DFT results

Compound; Space group; System; Theory; Remark; Result
H6SeSBr2; R3m; -0.5% biaxial strain in the (0001) plane; sX-LDA; -; calculated lowest direct bandgap 5.134 eV
Mg2Pt4B; Cmmm; at 12 GPa; DFT-PBEsol; -; V/N 14 A^3/atom
Co6Ga5Ge; Cmmm; no spin; OFR2; -; density of states within about 0.4 eV of the Fermi energy 0.711 states/eV per atom
Ag2CuSn9; C2/m; -; DFT-PBEsol; -; mean distance between the Sn site and its first-shell neighbors 3.286 Å
RhAgRu6; P2/m; -; DFT (r2SCAN); -; lowest ω_opt(Γ) (< 0 if imaginary) 69.35 1/cm
NbNi7; P-6m2; -; PET-OMat-S (machine-learned potential); without LO-TO splitting; highest Γ-point phonon frequency 277 1/cm
Pb2TcO4; I4/mmm; -; DFT (r2SCAN); -; "density 9.717 g cm⁻³; avg. NN distance rNN 2.131 Å; lattice parameter a 3.856 Å; ⟨d⟩ from the Pb site to its 9 NNs 2.737 Å"
ScAg2GaS4; C2; C2 order; DSH; -; calculated energy band gap 3.2 eV
Co7Al; Fm-3m; +1.6% biaxial strain in the (001) plane; DFT (r2SCAN); -; "density 8.171 g cm⁻³; avg. NN distance rNN 2.492 Å; shortest Co nearest-neighbour distance 2.492 Å; maximum distance from Co to its first-shell neighbors 2.544 Å; out-of-plane strain ε⊥ for the (001) orientation -2.605 %"
Y2Co4SiGe; Amm2; spins alternating (100) planes; DFT-PBEsol; -; "lattice parameter a 3.807 Å; unit-cell edge length b 3.885 Å; c 16.48 Å; density 7.007 g cm⁻³; avg. NN distance rNN 2.413 Å"
BaVO3; Pm-3m; +3% uniaxial strain along [111], other dimensions held; DFT (LDA); -; calculated energy band gap 0.0 eV
RuMn; P4/mmm; -; MVS; -; "density of states within about 0.4 eV of the Fermi energy 1.209 states/eV per atom; largest atomic spin magnetic moment 3.131 μB"